{"formula": "AlMe2(OiPr) adsorbed on fluorinated monoclinic HfO2(001), with 7.6 bridging F per nm²", "case": "undissociated, 0.95 molecules/nm²", "xc": "r²SCAN+rVV10", "remark": "one of several forms of this termination; the surface is metastable, as it has a lower form", "Bader net charge on the adsorbed molecule or its fragments [e]": 0.16, "adsorbate-induced shift of the vacuum level [eV]": -0.09}
{"formula": "cyclo-CH(O)CH2CH2CHCHCH2CH2CH adsorption structure on Ir(111)", "xc": "rev-vdW-DF2", "remark": "some starts fell apart, so it may be short-lived", "net adsorbate charge (Bader partitioning of the electron density) [e]": -0.55, "work-function difference between the surface with and without the adsorbate, one adsorbate per 1.03 nm² [eV]": -1.20, "ω_max of the adsorbate (harmonic) [1/cm]": 2956}
{"formula": "CHCC on the mixed aluminum/nickel-terminated NiAl (110) surface", "xc": "rev-vdW-DF2", "net adsorbate charge (Bader partitioning of the electron density) [e]": -1.76, "work-function difference between the surface with and without the adsorbate, one adsorbate per 0.94 nm² [eV]": -0.20, "ω_max of the adsorbate (harmonic) [1/cm]": 3046}
{"formula": "CoCp2 adsorbed on hydroxylated rutile SnO2(110), with 4.7 terminal OH and 4.7 bridging OH per nm²", "case": "undissociated, 0.78 molecules/nm²", "xc": "r²SCAN+rVV10", "remark": "a self-trapped state could be lower; the gap nearly closes, so it's sensitive to the cell and method", "Bader net charge on the adsorbed molecule or its fragments [e]": 0.90, "adsorbate-induced shift of the vacuum level [eV]": -3.03, "adsorbate spin magnetic moment from Hirshfeld partitioning (absolute value) [μ_B]": 0.01}
{"formula": "CF4 on clean GaN(10-10)", "case": "undissociated, 1.01 molecules/nm²", "xc": "r²SCAN+rVV10", "Bader net charge on the adsorbed molecule or its fragments [e]": -0.03, "adsorbate-induced shift of the vacuum level [eV]": -0.23}
{"formula": "(3-aminopropyl)triethoxysilane adsorbed on amorphous SiO2 with 4.1 Si-CH3 per nm²", "case": "undissociated, 0.69 molecules/nm²", "xc": "r²SCAN+rVV10", "remark": "one small patch, and a learned potential made the glass", "Bader net charge on the adsorbed molecule or its fragments [e]": 0.02, "adsorbate-induced shift of the vacuum level [eV]": -0.23}
{"formula": "CH2CH_ads on ruthenium (10-11)", "xc": "rev-vdW-DF2", "net adsorbate charge (Bader partitioning of the electron density) [e]": -0.44, "work-function difference between the surface with and without the adsorbate, one adsorbate per 0.93 nm² [eV]": -0.36, "ω_max of the adsorbate (harmonic) [1/cm]": 3064}
{"formula": "SiI2CH3/TiSi(210) (Si termination, lattice parameters b < c < a)", "xc": "rev-vdW-DF2", "remark": "some starts fell apart, so it may be short-lived", "net adsorbate charge (Bader partitioning of the electron density) [e]": -0.60, "work-function difference between the surface with and without the adsorbate, one adsorbate per 0.97 nm² [eV]": -0.05, "ω_max of the adsorbate (harmonic) [1/cm]": 3039}
{"formula": "Co(CO)3(NO)* on Si-terminated CoSi2(111) precovered by CO* at 3.6 nm⁻²", "case": "simulation cell of 1.12 nm² in the surface plane", "xc": "rev-vdW-DF2", "net adsorbate charge (Bader partitioning of the electron density) [e]": -0.04, "adsorption-induced work function change [eV]": -0.09, "ω_max of the adsorbate (harmonic) [1/cm]": 2073}
{"formula": "SiH3Cl adsorption on OH- and H-covered Si(100)-2×1, one OH and one H per dimer, all OH on the same side of the row", "case": "undissociated, 0.85 molecules/nm²", "xc": "r²SCAN+rVV10", "Bader net charge on the adsorbed molecule or its fragments [e]": 0.00, "adsorbate-induced shift of the vacuum level [eV]": 0.21}
{"formula": "SiCl adsorbed on Mo(111)", "xc": "rev-vdW-DF2", "net adsorbate charge (Bader partitioning of the electron density) [e]": -0.56, "work-function difference between the surface with and without the adsorbate, one adsorbate per 1.2 nm² [eV]": 0.44, "ω_max of the adsorbate (harmonic) [1/cm]": 455}
{"formula": "SiH3SiH2 adsorbed on the silicon-terminated (112) face of tetragonal MoSi2 already covered with 19.4 molybdenum atoms per square nanometer", "case": "simulation cell of 1.24 nm² in the surface plane", "xc": "rev-vdW-DF2", "remark": "a pose with a barely broken bond is lower; an adsorbed state may be short-lived", "net adsorbate charge (Bader partitioning of the electron density) [e]": -0.89, "adsorption-induced work function change [eV]": 0.37, "ω_max of the adsorbate (harmonic) [1/cm]": 2087}